With MACE-MPA-0 (machine-learned potential), we obtain for Ti3Mn2Fe intermetallic in P4/mmm a minimum optical phonon frequency ω_min at the Γ point (imaginary modes negative) of 114.7 cm-1.
With PBEsol, we obtain for Au4Ba2GaIn2Zn in C222 (-1% biaxial strain in the (001) plane) a minimum optical phonon frequency ω_min at the Γ point (imaginary modes negative) of 20.26 cm-1.
With HSE06, we obtain for Cu2Si (copper silicide) in Fm-3m a minimum optical phonon frequency ω_min at the Γ point (imaginary modes negative) of 154.9 cm-1.
Calculations on AlGa3P4 in P3m1 (+5.4% shear strain between [0001] and [1-100]) with PET-MAD-S 1.6+D3(BJ) (machine-learned potential) yield a minimum optical phonon frequency ω_min at the Γ point (imaginary modes negative) of 66.11 cm-1.